Co3NiRu2Ta2 in C2/m by DFT (r2SCAN) -> electron-phonon coupling strength λ 0.324, electron mean free path at 300 K 6.487 nm